{"compound": "ordered CdBr0.75Cl1.25", "space_group": "R3m", "method": "HSEsol", "formation energy [eV/atom]": -1.16}
{"compound": "CsLaAc4Bi4S2", "space_group": "P-3m1", "method": "optB86b-vdW", "formation energy [eV/atom]": -1.34}
{"compound": "Cs2AgCdCl6", "space_group": "I4/mmm", "method": "r2SCAN", "formation energy [eV/atom]": -1.54}
{"compound": "AuTeI", "space_group": "P21/c", "method": "r²SCAN+rVV10", "formation energy [eV/atom]": -0.08}
{"compound": "ZrMn2Fe4Ga6", "space_group": "Immm", "method": "r2SCAN", "formation energy [eV/atom]": -0.27}
{"compound": "CsMgAlSe3", "space_group": "Cmcm", "method": "r²SCAN+rVV10", "formation energy [eV/atom]": -1.39}
{"compound": "KFePtF6", "space_group": "F-43m", "method": "r²SCAN+U", "formation energy [eV/atom]": -2.17}
{"compound": "Ba2Ga3Si", "space_group": "P-6m2", "method": "r2SCAN", "formation energy [eV/atom]": -0.56}
{"compound": "Pd2ClF3", "space_group": "P-1", "method": "r2SCAN", "formation energy [eV/atom]": -1.16}
{"compound": "ThHfSe4", "space_group": "P2/m", "method": "r²SCAN+rVV10", "formation energy [eV/atom]": -1.67}
{"compound": "CsTi2Po2O", "space_group": "P4/mmm", "method": "r2SCAN", "formation energy [eV/atom]": -1.49}
{"compound": "ThFe2B2", "space_group": "Fddd", "method": "r2SCAN", "formation energy [eV/atom]": -0.26}
{"compound": "NaGdRu4P4", "space_group": "P4/mmm", "method": "r2SCAN", "formation energy [eV/atom]": -0.91}
{"compound": "LiBa2Cd2Bi4", "space_group": "Cmce", "method": "r²SCAN+rVV10", "formation energy [eV/atom]": -0.66}
{"compound": "YCrVO7", "space_group": "P1", "method": "r²SCAN+U", "formation energy [eV/atom]": -2.50}
{"compound": "chromium carbodiimide (Cr2(CN2)3)", "space_group": "C2/m", "method": "r²SCAN+rVV10", "formation energy [eV/atom]": -0.28}
{"compound": "SiIBr2", "space_group": "C2/m", "method": "r²SCAN+D4", "formation energy [eV/atom]": -0.69}
{"compound": "Mg2NbNi3Sb3", "space_group": "I-4m2", "method": "PBE", "formation energy [eV/atom]": -0.39}
{"compound": "Lu7Ir2Te2", "space_group": "Imm2", "method": "PBE", "formation energy [eV/atom]": -0.89}
{"compound": "CoAuS2", "space_group": "R-3m", "method": "PBE", "formation energy [eV/atom]": -0.36}
{"compound": "Li2Cu2HfS4", "space_group": "Pma2", "method": "PBE", "formation energy [eV/atom]": -1.00}
{"compound": "Rb5Au3S4", "space_group": "C2", "method": "PBEsol", "formation energy [eV/atom]": -0.81}
{"compound": "AgNiFeF6", "space_group": "P42nm", "method": "r²SCAN+U", "formation energy [eV/atom]": -2.16}
{"compound": "(PF3)(P2O2F4)", "space_group": "P1", "method": "r²SCAN+D4", "formation energy [eV/atom]": -2.44}